Computed values

CuAl3 intermetallic [Pm-3m] was studied in GGA-PBEsol, where its bulk elastic modulus equals 101 GPa.
mercury zinc sulfide (Hg3Zn5S8) [Pm] was studied in Stillinger-Weber (force field), where its bulk elastic modulus equals 87 GPa.
cadmium zinc telluride (Cd2ZnTe3) [I-4m2] was studied in PET-OMat-S (machine-learned potential), where its bulk elastic modulus equals 37 GPa.
Within GGA-PBEsol, face-centered cubic Au is found to have a bulk elastic modulus of 174 GPa. When Au (Fm-3m) is measured, the bulk modulus is 166 GPa (fcc).
PdCu7 intermetallic [Pmm2] was studied in EAM (force field), where its bulk elastic modulus equals 134 GPa.
magnesium sulfide (MgS) [Fm-3m] (on the lattice of MgSe) was studied in GGA-PBEsol, where its bulk elastic modulus equals 40 GPa. Experimentally, unstrained MgS (Fm-3m) has a bulk modulus of 78.9 GPa.
LuScSi2O7 [C2] was studied in SevenNet-0+D3(BJ) (machine-learned potential), where its bulk elastic modulus equals 149 GPa.
Within PET-OMat-S (machine-learned potential), Ge1 Si1 [Pmma] is found to have a bulk elastic modulus of 72 GPa.